HSE06 hybrid DFT predicts that the C_Al–F_O center in alpha-aluminium oxide (charge +1, spin 1/2, about C1 symmetry, nucleus: O with 1 C at 1.39 Å and 3 Al at 1.97 to 2.19 Å, 1.39 Å from the atom with the most spin) has an oxygen-17 hyperfine interaction tensor eigenvalue closest to zero of 0.59 MHz, a ¹⁷O HFC principal value Aii (second largest in magnitude) of -2.26 MHz, a largest-magnitude principal value of the ¹⁷O hyperfine tensor of -42.5 MHz and a core-polarization contribution to the ¹⁷O isotropic hyperfine coupling constant of 8.38 MHz.
HSE06 ΔSCF on r2SCAN+rVV10 geometries predicts that an O atom (in H2O; bonded to 2 H, and to In of the surface; donating an H bond to O) of reacted H2O2 (split into O (on P) and H2O (on In)) on clean InP(110) surface (adsorption density 0.68 nm⁻²) (remark: not checked against measurements; other products may be lower) has an O 1s core-level shift with respect to O bound to H and another O in gaseous H2O2 of -3.37 eV.
HSE06 hybrid DFT predicts that an N dangling bond (backed by two Si) with added F near the interface of nitrided SiO2 on Si0.75Ge0.25(110) strained to Si (0.2 angstroms inside the Si0.75Ge0.25 from interface 2) (remark: one site in one model; the defect moves or rebonds away from this site; the site was built around H, so may be tight; a lower structure may be missing; not checked against measurements) has a ΔE_rxn for passivation at EF = (EC + EV)/2 of Si0.75Ge0.25 (molecular F2 reservoir, negative = exothermic) of -0.25 eV and a HF-based passivation reaction energy with 1/2 H2 by-product (negative if exothermic), Fermi energy at mid-gap of Si0.75Ge0.25 of 2.66 eV.
collision theory for hard spheres 5 Å across gives the formation of IrH2(SiH3)(PF3)3 from IrH(PF3)3 and SiH4 by gas-phase oxidative addition (remark: not checked against measurements; no saddle was found, and the real rate may be far lower; may be far slower at low pressure) an upper bound on log10 k_HPL at 100 °C (k in cm³/molecule/s) of -9.4, an upper bound on log10 k_HPL at 200 °C (k in cm³/molecule/s) of -9.3, an upper bound on log10 k_HPL at 300 °C (k in cm³/molecule/s) of -9.3 and an upper bound on log10 k_HPL at 400 °C (k in cm³/molecule/s) of -9.3.
ωB97M-V/C-PCM//B3LYP-D4 predicts that Al(OH)F(H2O)–NHAl(OH)2(H2O) + H2O (aqueous Al–N cleavage, AlN cluster model) (hydrolysis in pure water, 3 additional explicit water molecules) (remark: this method missed its lab check; includes the metal's uptake of water; the metal may hold too few waters; forms with a further bridge, which can be much lower, were left out) has a Gibbs free energy of association of the separated reactants into the reactant complex at 25 °C of -22.1 kJ/mol, a ΔG(separated reactants → TS) at 25 °C for Al–N rupture of 27.9 kJ/mol and a ΔG of the product complex vs. separated reactants (25 °C) of -72.1 kJ/mol.
ωB97M-V/SMD//B3LYP-D4 predicts that the second transition state in the aqueous cleavage of the B-N bond of B(NH2)(OH)-NHB(NH2)2 (a cluster model of boron nitride) by H3PO4 (3 further explicit waters, etchant at 1 mol/L, associative path; at this point: 2 H transfers) has a B-N Wiberg bond order (bond to the leaving group) of 0.80, an IAO-derived charge of the boron center of 0.80 e and a partial charge on the leaving nitrogen from intrinsic atomic orbital analysis of -0.83 e.
RPBE on r2SCAN+rVV10 geometries gives a ferroelectric Pca2_1 HfO2(111) film sandwiched between Ru(0001) electrodes under short-circuit conditions (6 cation planes thick, hcp Ru strained to fit the film, abrupt single-domain model, polarization counted from cubic fluorite, polarized from bottom to top, with one O vacancy just under cation plane 6 from the bottom (by its place in the cubic fluorite), on a site that is threefold in the bulk, one per 45 Å², neutral cell) (remark: not checked against measurements) a vacancy formation energy E_f (O2 reference at 0 K, no correction) of 4.51 eV.
HSE06 on r2SCAN geometries predicts that an O atom (bonded to 3 Ga; 3.90 Å from the defect) at an O vacancy (charge 0; the missing O was bonded to 3 Ga; nearest metals Ga at 1.5 Å, Ga at 1.7 Å, Ga at 2.4 Å, Ga at 3.1 Å and Ga at 3.4 Å) in amorphous oxide of Ga and Zn in the atomic ratio 5:1 (remark: such values missed their lab check; a learned potential made the glass) has a nuclear quadrupole coupling constant C_Q of ¹⁷O of 6.37 MHz.
r2SCAN with HSE06 band edges predicts that Ce on Zr's site in HfZrO4 (Cmmm) (remark: such peaks were too low in GaN; not checked against measurements) has an emission peak energy for radiative hole capture in charge state -1 of 2.56 eV.
TASK on r2SCAN geometries predicts that cubic ZnS (F-43m) doped with In on 3.12% of the Zn sites (8.0×10²⁰ cm⁻³) (neutral dopants on a regular lattice, r2SCAN cell of the dopant-free crystal, SOC off) (remark: not checked against measurements) has a calculated mean energy of the minority-spin In s level in the gap (above the valence band edge) of 3.77 eV, a calculated bottom of the minority-spin In s level in the gap (above the valence band edge) of 3.56 eV, a calculated top of the minority-spin In s level in the gap (above the valence band edge) of 3.82 eV, a filling of the minority-spin In s level in the gap of 0.0 % and a share on In of the minority-spin In s level in the gap of 48 %.
rev-vdW-DF2 predicts that Si3H8 adsorbed on Co/Si-terminated CoSi(100) precovered with 3.2 Me-amd per nm² (1.56 nm² cell, Me-amd: N,N'-dimethylacetamidinate) (remark: this method missed its lab check on clean surfaces; it may split as it lands; an adsorbate has partly split; an adsorbed state may be short-lived; the layer has a lower arrangement that the search missed; the clean surface's cell may differ in width) has a shift in adsorption energy vs. the clean surface (positive if weaker) of 2.61 eV.
DFT (PBEsol) gives a single sulfur atom on the (0001) face of magnesium (remark: not checked against measurements) an adsorption energy relative to the free atom (negative = bound) of -5.516 eV.
RPBE//rev-vdW-DF2 predicts that the reaction AlH(CH3)2* → Al(CH3)2* + H* on Al-terminated γ-TiAl(110) precovered with 3.7 CH3CH(CH3)O per nm² (1.37 nm² of surface per periodic cell) (remark: an adsorbed state may be short-lived; the layer rearranges into a higher form than its reference, and a lower one may exist; the search may have missed a lower arrangement of the layer; the barrier may be far too high, as the top wasn't joined to the reactant; no saddle, as the path falls straight to the products; further bonds break past the saddle) has an energy barrier of the proposed pathway from the adsorbed reactant of 0.84 eV.
r2SCAN meta-GGA predicts that Zn on Hf's site near the interface of amorphous HfO2 on amorphous InGa3Zn2O8 (1.7 Å into the amorphous HfO2 from interface 1, at a site bonded to 6 O) (remark: one site in one model; a metastable level in HSE06; involves a charge at which the stack's own anions bond to each other; not converged with the cell's size; the same calculation in HSE06 missed its lab check) has a (0/-1) charge transition level above the VBM of amorphous InGa3Zn2O8 of 1.54 eV.
HSE06 hybrid DFT gives the point defect Ru_In in bixbyite indium sesquioxide (#206) (charge +1, spin 1, on the In site with 6 O at a mean 2.18 Å, about Ci symmetry, nucleus: Ru with 6 O at 1.97 to 2.05 Å, part of the defect and with the most spin) (remark: transition-metal guests' couplings missed their lab check; the orbital term is left out, and may be large) an isotropic HFCC of ¹⁰¹Ru of 75.0 MHz and a dipolar hyperfine coupling T of ruthenium-101 (A∥ = a_iso + 2T) of -18.3 MHz.
r2SCAN meta-GGA gives rock salt Zn0.67Mg0.33O with La on 8.33% of the cation sites and compensating vacancies on 4.17% of the cation sites (stress-free, one quasi-random Zn26Mg16La4O48 cell) (remark: the same calculation in HSE06 missed its lab check) a calculated energy gap (counting any defect levels) of 2.57 eV.
HSE06 on r2SCAN geometries gives an O atom (bonded to 1 In and 2 Zn; 3.20 Å from the defect) at interstitial H (charge -1; as H on metal; nearest metals Zn at 1.6 Å, Zn at 1.7 Å, In at 3.3 Å, Zn at 3.5 Å and In at 3.6 Å) in amorphous In-Zn oxide (In:Zn = 1:1) (remark: such values missed their lab check; a learned potential made the glass; usually not the lowest form at this charge) a nuclear quadrupole coupling constant C_Q of ¹⁷O of 5.23 MHz.
TASK on r2SCAN geometries predicts that cubic SrTiO3 (Pm-3m) doped with Nb on 6.25% of the Ti sites (1.0×10²¹ cm⁻³) (neutral dopants on a regular lattice, r2SCAN cell of the dopant-free crystal, SOC off) (remark: the same calculation in HSE06 missed its lab check; forms that distort the whole host were lower) has a rigid-band conductivity effective mass of the pure host at the same free-electron density of 0.761 mₑ and an unscreened plasma energy of the undoped host in the rigid-band approximation at the same electron concentration of 1.38 eV.
RPBE gives Zn at the coincidence boundary between Ru (0001) and WC-prototype TaN (0001) terminated by N (1.01 nm² of interface per solute atom, surface cell ratio 16:13, relative rotation 13.9°, residual TaN strain 2.2% / 2.2%) (remark: the same calculation in r2SCAN missed its lab check; an idealized interface, with no sites tried inside the TaN; the fracture surfaces are metastable) a ΔW_sep per solute atom (Rice-Wang), solute on the Ru fracture surface, negative for embrittlement of -0.30 eV.
ωB97M-V//ωB97X-D3(BJ) predicts that the gas-phase dissociative ionization e⁻ + SiMe(NMe2)3 → SiMe(NMe2)2 + NMe2⁺ (rearranged) + 2 e⁻ (remark: not checked against measurements) has a thermodynamic threshold energy at 0 K of 10.03 eV.
PBEsol on r2SCAN geometries gives an Sb atom inserted into amorphous Ta50C25N25 (initially placed in the largest voids and relaxed, averaged over sites) (remark: not checked against measurements; a learned potential made the glass) an insertion energy relative to bulk Sb of 1.67 eV.
r2SCAN meta-GGA predicts that interstitial H in amorphous Ga-Zn oxide (Ga:Zn = 1:2) (charge -1, with H bonded to Zn at 1.70 Å, Ga at 1.72 Å, and 2.50 Å from the nearest O) (remark: a learned potential made the glass; this method's wavenumbers just missed their lab check) has a wavenumber of the stiffest harmonic H mode of 1568 1/cm and a q_Bader(H) of -0.47 e.
HSE06 on r2SCAN geometries gives an O atom (neighbours Ga at 1.92 Å (which has 5 O), In at 2.10 Å (5 O), In at 2.15 Å (6 O); 2.5 Å from the defect) at an O vacancy holding one H (charge -1; as H on metal; the missing O was bonded to 2 In and 1 Ga; nearest metals In at 2.0 Å, Ga at 2.2 Å, In at 2.3 Å, In at 3.4 Å and Ga at 3.6 Å) in amorphous oxide with a metal composition of In:Ga:Zn = 3:1:1 (remark: such values missed their lab check; a learned potential made the glass; metals trap two of the electrons, and in HSE06 such forms are almost never as stable as charge +1) a nuclear quadrupole coupling constant C_Q of ¹⁷O of 4.04 MHz and a quadrupolar asymmetry of 0.18.
r2SCAN+rVV10 predicts that the etch step *RuO2F + *F → RuO2F2(g) (the Ru is an adatom, and takes F from the terrace) on Ru(10-10) with 1.1×10¹⁴ cm⁻² F adsorbed on the terrace (simulation cell with a 0.92 nm² cross-section parallel to the surface) (remark: r2SCAN+rVV10's magnetism here may be an artefact; the initial surface has a lower form) has a zero-point-energy contribution to the activation barrier of -0.01 eV and a ΔE_ZPE for the reaction to the separated products of 0.00 eV.